Calculated properties

| formula | case | theory | remark | result |
|---|---|---|---|---|
| uncovered (110) face of molybdenum | surface Mo atom (bonded to 10 Mo, and to F and S of the adsorbate; level with the adsorbate-free surface's top heavy atom; one of 3 alike) beside reacted SF6 (split into S (on Mo) and 6 × F (on Mo)), coverage 0.89 × 10¹⁴ cm⁻² | PBEsol ΔSCF on r2SCAN+rVV10 geometries | its lab check passed, but had no case like this; other products may be lower | binding energy of the Mo 3d5/2 photoemission line (zero at the Fermi level, calibrated using one measured line) 227.92 eV; molybdenum 3d5/2 core-electron binding energy shift (ΔCEBE) from the same level in the substrate 0.03 eV |
| Ru(0001), with a quarter layer of O in hcp hollows (2×2) | Mo atom (in Cl3MoO; bonded to O and 3 Cl, and to O and Ru of the surface) of reacted MoOCl4 (split into Cl3MoO (on O and Ru) and Cl (on Ru)), coverage 0.99 per nm² | RPBE ΔSCF on r2SCAN+rVV10 geometries | its lab check passed, but had no case like this; its calibration, in a metal, may not carry over; other products may be lower; less sure for a transition metal in a compound | binding energy of the Mo 3d5/2 photoemission line (zero at the Fermi level, calibrated using one measured line) 229.21 eV |
| OH-terminated α-cristobalite SiO<sub>2</sub>(101) bearing 4.9 single Si–OH groups per square nanometer | Mo atom (bonded to O and 4 Cl, and to O of the surface) of intact adsorbed MoOCl4, coverage 0.61 × 10¹⁴ cm⁻² | HSE06 ΔSCF on r2SCAN+rVV10 geometries | its lab check passed, but had no case like this; its calibration, in a metal, may not carry over; less sure, as electrons probably drifted into a level that the hole pulls down; functionals disagree widely; less sure for a transition metal in a compound | Mo 3d5/2 binding energy (referenced to the vacuum level of the adsorbate-free surface, calibrated to one measured line) 239.88 eV |
| Si(110), with one H on each top Si atom | Mo atom (in ClMoO2; bonded to 2 O and Cl, and to Si of the surface) of the adsorbed product of the step Si-H* + MoO2Cl2 → Si-MoO2Cl* + HCl, coverage 0.80 per nm² | HSE06 ΔSCF on r2SCAN+rVV10 geometries | its lab check passed, but had no case like this; its calibration, in a metal, may not carry over; the product may have lower forms; less sure, as electrons probably drifted into a level that the hole pulls down; less sure for a transition metal in a compound | Mo 3d5/2 binding energy (referenced to the vacuum level of the adsorbate-free surface, calibrated to one measured line) 236.07 eV |
| m-HfO<sub>2</sub>(010) between two Mo(110) contacts (5.6 extra O/nm²) | Mo atom (bonded to 3 O at 2.05 to 2.25 Å and 7 Mo at 2.60 to 3.19 Å; in the electrode's outer plane) in a stack | LAK ΔSCF on r2SCAN geometries | atoms' shifts narrowly missed their lab check; one small model of the interface | molybdenum 3d5/2 photoelectron binding energy E<sub>b</sub> below the Fermi level, calibrated to one experimental reference line 228.56 eV; Mo 3d binding energy shift relative to the average peak position in the electrode interior 0.38 eV |